{"formula": "c-Si", "case": "Fe interstitial next to a substitutional Al impurity (Fe_i–Al_Si), charge +1, spin 2, about Cs symmetry, nucleus: Si with 3 Si at 2.35 to 2.36 Å, 1 Al at 2.46 Å and 1 Fe at 2.80 Å, 2.8 Å from the atom with the most spin", "xc": "HSE06", "remark": "the isotropic part lacks core polarization", "isotropic ²⁹Si hyperfine coupling a [MHz]": -9.45, "axial ²⁹Si hyperfine coupling b (A∥ = a + 2b) [MHz]": -0.93}